{"compound": "monoclinic OsSbSe(100) slab", "space_group": "P2₁/c, monoclinic", "system": "11.7 Å film", "method": "DFT (PBEsol)", "⟨dNN⟩ [Å]": 2.474, "geometric slab thickness excluding atomic radii [Å]": 9.856, "closest atom–atom distance [Å]": 2.367}
{"compound": "monoclinic IrCoSi₂(100) slab", "space_group": "P2₁, monoclinic", "system": "4.6 Å film", "method": "DFT (PBEsol)", "⟨dNN⟩ [Å]": 2.329, "geometric slab thickness excluding atomic radii [Å]": 2.950, "closest atom–atom distance [Å]": 2.285}
{"compound": "rock-salt ScN", "space_group": "Fm-3m", "system": "(001) surface, 15.8 Å film", "method": "DFT (PBE)", "⟨dNN⟩ [Å]": 2.218, "geometric slab thickness excluding atomic radii [Å]": 13.43, "closest atom–atom distance [Å]": 2.180}
{"compound": "CsLiBr2", "space_group": "P4/nmm", "system": "(100) surface, 13.1 Å film", "method": "DFT (PBE)", "⟨dNN⟩ [Å]": 2.815, "geometric slab thickness excluding atomic radii [Å]": 10.72, "closest atom–atom distance [Å]": 2.443}